Calculated properties

Within rev-vdW-DF2, the reaction Co(acac)3* → Co(acac)2* + acac* on Si-terminated CoSi2(111) precovered with 6.1 H per nm² (1.49 nm² cell, acac: acetylacetonate) (remark: this method missed its lab check on clean surfaces' barriers; DFT didn't follow the whole path; the clean surface's value is doubtful) is found to have an energy of the transition state less that on the clean surface, both relative to the gas of 0.41 eV.